First-principles data

CsNaO4Se (I-4)
functional: PBEsol
remark: without LO-TO splitting
maximum zone-center phonon frequency (no LO-TO splitting): 846 cm⁻¹

CaAg2 (Imma), -1.5% biaxial strain in the (010) plane
functional: PBEsol
remark: without LO-TO splitting
maximum zone-center phonon frequency (no LO-TO splitting): 190 cm⁻¹